When the gas-phase reaction BCl2(OSiMe3) → BCl2 + OSiMe3 is calculated with a collision-limit estimate on r²SCAN-D4//PBE0-D3(BJ) (remark: not checked against measurements), the log10 k∞ (s⁻¹), upper bound, 200 °C is -45.9, the log10 k∞ (s⁻¹), upper bound, 300 °C is -34.4 and the log10 k∞ (s⁻¹), upper bound, 400 °C is -26.3.
When tetragonal P42/nmc ZrO₂ with Al substituting 6.25% of the cation sites and charge-compensating vacancies on 1.56% of the O sites (epitaxially strained to the (111) plane of the polar phase at -3% biaxial strain, in its own lowest-energy orientation, single Zr₃₀Al₂O₆₃ SQS) is calculated with r²SCAN+rVV10 (remark: the tetragonal cell is distorted, and is tetragonal only on average), the average volume per cation is 33.25 Å3 and the mean of the two in-plane normal stresses (positive in tension) is -2.7 GPa.
We ran r²SCAN + T-matrix and Boltzmann transport on Si on Al's site in AlSb (F-43m) (charge +1, no free-carrier scattering, 1e20 defects/cm³) (remark: this method missed its lab check on dopants that give free carriers) and found that its average phonon-defect scattering rate at 0.5 THz due to the mass difference only is 5.6e-06 ns⁻¹, its average phonon-defect scattering rate at 1 THz due to the mass difference only is 0.00011 ns⁻¹, its average phonon-defect scattering rate at 1.5 THz due to the mass difference only is 0.0012 ns⁻¹, its average phonon-defect scattering rate at 2 THz due to the mass difference only is 0.0063 ns⁻¹ and its average phonon-defect scattering rate at 3 THz due to the mass difference only is 0.0071 ns⁻¹.
When substitutional technetium in cubic diamond (C) (charge-state-specific ground-state geometry) is calculated with DFT-r2SCAN, the V_rel (q = -1, EF = VBM) is 13.6 Å3, the relaxation volume (charge state -1, electron reservoir at the CBM) is 12.7 Å3, the sensitivity of the defect formation energy to biaxial tensile strain in the (001) plane, charge state -1, electron chemical potential at the VBM is -682 meV/% and the first derivative of the defect formation energy with respect to tensile strain, [110] uniaxial stress, q = -1, Fermi level pinned at the top of the valence band is -336 meV/%.
We ran DFT (LDA) on α-PbO2-type TiO2 with 1 Al for Ti and 1 Cl for O in 8 formula units (lowest arrangement found, stress-free) (remark: the same calculation in r2SCAN+rVV10 missed its lab check; these methods wrongly put other TiO2 phases below rutile; the α-PbO2-type cell's phonons weren't tested) and found that its energy relative to rutile is -12.7 meV per formula unit.
We ran transition-state theory on HSE06-D3(BJ)//r²SCAN+rVV10 on the reaction RuO4 → RuO4* (in which the surface's Si-N bond parts) on a-Si₃N₄ with an areal density of 4.3 per nm² for NH₂ and 4.3 per nm² for NH (A = 1.16 nm², P = 10 Pa) (remark: r2SCAN+rVV10 missed its lab check on sticking probabilities; an unconfirmed saddle; its edge-sharing tetrahedra may be unusually reactive; one patch of a glass that a learned potential made; the slab has a lower form; with estimated vibrations) and found that its log10 of the reaction probability per surface collision at 250 °C is -10.7.
When SiCl₂CH₃* → SiClCH₃* + Cl* on Mo(110) is calculated with r²SCAN+rVV10//rev-vdW-DF2 (remark: the same calculation in rev-vdW-DF2 missed its lab check; further bonds break past the saddle), the activation barrier relative to the adsorbed reactant is 0.02 eV.
We ran scalar-relativistic r²SCAN on a neutral Cd atom interacting with a neutral Os atom in vacuum (sign convention: + for a positive Os end, state: lowest found) and found that its dipole moment at R = 2.6 Å is -0.28 D.